Crystal  Symmetry  Case  Method  Remark  Result
ordered Zr0.25Ti0.75Se2  P-3m1, trigonal  -  rev-vdW-DF2  -  average volume per atom 22.4 Å^3/atom
In6NPAs4  Pm  Te substituting for As (site 2 of 4), 1 in 8  optB88-vdW  -  calculated electronic gap between occupied and empty levels 0.000 eV
LaY4Al5  P4/mmm, tetragonal  (101) surface, film thickness 10.6 Å  HSE03+SOC  doubtful: it includes the strain energy of another functional's geometry  specific surface energy 1.33 J m⁻²
ordered Hg0.75Cd0.25Te  Pc, monoclinic  -  LDA  -  heat of formation -0.13 eV/atom